1. zinc-blende InP, I$_{P}$ center, charge state +2, free-carrier scattering neglected, defect concentration 1 × 10²⁰ cm⁻³: r2SCAN + T-matrix and Boltzmann transport (remark: this method missed its lab check on dopants that give free carriers; the defect's scattering is probably a little low) lattice thermal conductivity κ$_L$ at room temperature for a boundary mean free path of 20 nm 3.43 W m-1 K-1, lattice thermal conductivity κ$_L$ at room temperature for a boundary mean free path of 100 nm 6.39 W m-1 K-1, lattice thermal conductivity κ$_L$ at room temperature for a boundary mean free path of 1000 nm 10.5 W m-1 K-1
2. amorphous InGaO_x (In/Ga = 3/1), In atom (bonded to 6 O; 3.91 Å from the defect) at an O vacancy (charge 0; the missing O was bonded to 2 In and 2 Ga; nearest metals Ga at 1.8 Å, In at 1.9 Å, Ga at 2.2 Å, In at 2.7 Å and Ga at 3.3 Å): HSE06 on r2SCAN geometries (remark: such values missed their lab check, which had only other elements; a learned potential made the glass; it may ionize in a larger cell) ¹¹⁵In quadrupolar coupling constant C_Q 335 MHz
3. interstitial carbon impurity in an asymmetric Σ75 coincidence boundary of fcc iridium, (3 $\bar{4}$ 0)/(2 $\bar{1}$1 10), 52.2°, site 82 of 160, sorted from most to least stable with an ML potential, 0.9 solute atoms nm⁻²: PBEsol (remark: not checked against measurements) ΔE$_{seg}$ (reference: solute at its most stable site in bulk Ir, negative = favourable) -0.66 eV
4. NH3 adsorbed on Ge(100)-(2×1), with one Cl on each dimer atom, coverage 0.78 per nm², intact: r2SCAN+rVV10 net atoms-in-molecules (Bader) charge on the adsorbate 0.07 e, vacuum level shift ΔE$_{vac}$ due to adsorption -0.26 eV
5. monoclinic (P21/c) Hf0.5Zr0.5O2 with Si on 6.25% of the cation sites, clamped to the polar phase's (001) plane at -2% biaxial strain, in its own lowest orientation, one quasi-random Hf15Zr15Si2O64 cell: LDA (remark: not checked against measurements; the monoclinic phase is strongly distorted) shortest lattice parameter of the pseudocubic cell 4.880 Å, intermediate axis length of the pseudocubic unit cell 5.122 Å, length of the longest pseudocubic cell edge 5.352 Å
6. BBB* → B2* + B* on Ni/Si-terminated NiSi(111): r2SCAN+rVV10//rev-vdW-DF2 (remark: not checked against measurements; the surface itself rearranges) reaction energy for separately adsorbed reactants and products -0.29 eV
7. (10$\bar{1}$0) Si$_3$Ti$_5$ surface (space group P6$_3$/mcm), outer planes as cut: Si2/Ti2/Ti2/Ti2Si2 at depths of 0.0/0.4/0.9/2.5 Å: r2SCAN+rVV10//rev-vdW-DF2 (remark: not checked against measurements) vacuum work function 4.7 eV; vs lab value: Si3Ti5 (P63/mcm): work function = 3.71 eV
8. an isolated pair of neutral O and Tc atoms, lowest electronic state found, positive if the Tc end is positive: scalar-relativistic r2SCAN permanent dipole moment (PDM) at R = 1 Å -2.71 D, permanent dipole moment (PDM) at R = 1.1 Å -1.91 D, permanent dipole moment (PDM) at R = 1.2 Å -1.05 D, permanent dipole moment (PDM) at R = 1.3 Å -0.18 D, permanent dipole moment (PDM) at R = 1.4 Å 0.51 D, permanent dipole moment (PDM) at R = 1.5 Å 1.61 D